revPBE gives SrMgS2 [R-3m] a reciprocal of the direction-averaged inverse hole effective mass of 0.490 m_e.
DFT-PBE predicts that Mg2Hg2Se3Te [Cm] (remark: doubtful) has a reciprocal of the direction-averaged inverse hole effective mass of 0.185 m_e.
DFT (LDA) gives Zn5S3Se2 [Cm] a reciprocal of the direction-averaged inverse hole effective mass of 0.275 m_e.
DFT-PBEsol predicts that In3AlO6 [R3] (remark: doubtful) has a reciprocal of the direction-averaged inverse hole effective mass of 1.657 m_e.
DFT-PBE gives K3AgCr2O8 [P-3m1] (+3.38% shear strain between [0001] and [1-100]) (remark: doubtful) a reciprocal of the direction-averaged inverse hole effective mass of 7.001 m_e.
DFT-PBE gives alpha-Zn3P2 [P42/nmc] (-0.8% uniaxial strain along [100]) (remark: doubtful: the gap is so narrow that the bands may be inverted) a reciprocal of the direction-averaged inverse hole effective mass of 0.198 m_e.
DFT (LDA) predicts that Sc2YAlN4 [Cm] has a reciprocal of the direction-averaged inverse hole effective mass of 0.471 m_e.
DFT-PBE predicts that Sr2TiSnO6 [I4/m] (+2.4% biaxial strain in the (001) plane, other dimensions held) (remark: doubtful) has a reciprocal of the direction-averaged inverse hole effective mass of 1.677 m_e.
GLLB-SC predicts that MgCdZn2Se4 [Cm] has a reciprocal of the direction-averaged inverse hole effective mass of 0.365 m_e.
DFT-PBE gives CrF2 [P21/c] (remark: doubtful) a reciprocal of the direction-averaged inverse hole effective mass of 8.532 m_e.
DFT-PBEsol gives CdMgC2S6 [R-3] (+1% biaxial strain in the (0001) plane) a reciprocal of the direction-averaged inverse hole effective mass of 1.100 m_e.
DFT-PBEsol gives CuInO2 [R-3m] (on the lattice of CuRhO2) (remark: doubtful) a reciprocal of the direction-averaged inverse hole effective mass of 1.758 m_e.
DFT (LDA) predicts that NaBiTi2O6 [P4mm] (+0.5% biaxial strain in the (001) plane) (remark: doubtful) has a reciprocal of the direction-averaged inverse hole effective mass of 1.556 m_e.
GLLB-SC gives ScIn2GaN4 [P3m1] (-1.2% biaxial strain in the (0001) plane) a reciprocal of the direction-averaged inverse hole effective mass of 0.714 m_e.
DFT-r2SCAN predicts that CsZnAs3O6 [R3] (remark: doubtful) has a reciprocal of the direction-averaged inverse hole effective mass of 1.307 m_e.
revTPSS gives portlandite (CaH2O2) a reciprocal of the direction-averaged inverse hole effective mass of 1.245 m_e.
DFT-r2SCAN predicts that CdZn7O8 [Amm2] has a reciprocal of the direction-averaged inverse hole effective mass of 0.451 m_e.
DFT-PBEsol gives ScIn2Al3N6 [P31m] (remark: doubtful) a reciprocal of the direction-averaged inverse hole effective mass of 2.734 m_e.
WC gives LiAgTaNbO6 [C2] a reciprocal of the direction-averaged inverse hole effective mass of 2.467 m_e.
TPSS gives ZrSi7C8 [Pm] (remark: doubtful) a reciprocal of the direction-averaged inverse hole effective mass of 1.254 m_e.
PBEsol+D3 predicts that CSiO4 [I4_1md] (+2.4% uniaxial strain along [110], other dimensions held) has a reciprocal of the direction-averaged inverse hole effective mass of 1.998 m_e.
PBE+D3 gives Sn3Ge3N8 [R3] (remark: doubtful) a reciprocal of the direction-averaged inverse hole effective mass of 1.666 m_e.
r²SCAN+D3(BJ) predicts that Hg4Zn4S7Se [P3m1] has a reciprocal of the direction-averaged inverse hole effective mass of 0.328 m_e.
DFT-PBEsol gives SbScAl2O6 [R3] a reciprocal of the direction-averaged inverse hole effective mass of 1.462 m_e.